{"compound": "ordered Ge0.5Si0.5O2(100)", "space_group": "Cmmm", "system": "d_slab = 12.3 Å", "method": "MACE-MPA-0 (machine-learned potential)", "surface energy [J/m2]": 1.09}
{"compound": "MgWO4 (magnesium tungstate)", "space_group": "I4_1/amd", "system": "(110) surface, d_slab = 7.1 Å", "method": "SCAN", "remark": "doubtful: it includes the strain energy of another functional's geometry", "surface energy [J/m2]": 0.78}
{"compound": "Co2 Ni1 Si6(100)", "space_group": "Immm", "system": "d_slab = 7.5 Å", "method": "LDA", "remark": "doubtful: it includes the strain energy of another functional's geometry", "surface energy [J/m2]": 2.01}
{"compound": "wurtzite zinc oxide(10-10)", "space_group": "P6_3mc", "system": "d_slab = 8.4 Å", "method": "SevenNet-l3i5 (machine-learned potential)", "surface energy [J/m2]": 0.84}
{"compound": "Nb", "space_group": "Im-3m", "system": "(111) surface, 5.6 Å film", "method": "PET-OMat-S (machine-learned potential)", "surface energy [J/m2]": 2.28, "experiment": "Nb (Im-3m): mean surface energy = 2.1 J/m² (high temperature, printed temperature unit doubtful)"}
{"compound": "N2 Ru1 W1(11-20)", "space_group": "P3m1", "system": "d_slab = 5.6 Å", "method": "LDA", "surface energy [J/m2]": 1.85}
{"compound": "Si2 Ti1 V1(010)", "space_group": "Cmmm", "system": "d_slab = 8.4 Å", "method": "PBE", "remark": "doubtful: it includes the strain energy of another functional's geometry", "surface energy [J/m2]": 1.27}
{"compound": "purple plague (Al2Au)", "system": "(111) surface, d_slab = 17.3 Å", "method": "EAM (force field)", "surface energy [J/m2]": 0.71}
{"compound": "Nb2O5 (niobium pentoxide)", "space_group": "Pmmn", "system": "(010) surface, d_slab = 12.9 Å", "method": "LDA", "remark": "doubtful: it includes the strain energy of another functional's geometry", "surface energy [J/m2]": 0.99}
{"compound": "ordered InP0.6Sb0.4(100)", "space_group": "Imm2", "system": "d_slab = 6.5 Å", "method": "PBEsol+D3(BJ)", "remark": "doubtful: it includes the strain energy of another functional's geometry", "surface energy [J/m2]": 0.83}
{"compound": "InScO3", "space_group": "C2/m", "system": "(001) surface, 19.7 Å film", "method": "PBEsol", "surface energy [J/m2]": 0.82}
{"compound": "orthorhombic platinum silicide(001)", "space_group": "Pnma", "system": "d_slab = 8.9 Å", "method": "PET-OMAD-S (machine-learned potential)", "surface energy [J/m2]": 1.68}
{"compound": "MnP-type NiSi", "space_group": "Pnma", "system": "(001) surface, 13.8 Å film", "method": "PBE", "remark": "doubtful: it includes the strain energy of another functional's geometry", "surface energy [J/m2]": 1.95}
{"compound": "orthorhombic BaI2", "space_group": "Pnma", "system": "(010) surface, 8.2 Å film", "method": "PBE", "surface energy [J/m2]": 0.11}
{"compound": "Ta2GaAl", "space_group": "Pmmm", "system": "(110) surface, 4.6 Å film", "method": "PBE", "remark": "doubtful: it includes the strain energy of another functional's geometry", "surface energy [J/m2]": 1.68}
{"compound": "Ge4 S1 Sn1 Te4(010)", "space_group": "Cm", "system": "d_slab = 4.2 Å", "method": "LDA", "remark": "doubtful: it includes the strain energy of another functional's geometry", "surface energy [J/m2]": 0.35}